Task: estimate the transition-state theory on HSE06-D3(BJ)//r2SCAN+rVV10 result for the reaction O-H* + RuO4 → O-RuO3(OH)* at a full inhibitor layer of octylphosphonic acid (bound by OctPO3H2 + OH* → PC8H18O3* + H2O; 4.1 per nm²), less one molecule per cell, on OH-terminated amorphous SiO$_{2}$ (4.1 OH nm⁻²) (1.45 nm² supercell, gas pressure 10 Pa) (remark: not checked against measurements; an unconfirmed saddle; one patch of a glass that a learned potential made; the reference layer relaxed to a lower form; the slab has a lower form; with estimated vibrations).
Answer: log10 of the rate constant of the reaction from the adsorbed state in s⁻¹ (250 °C) -3.3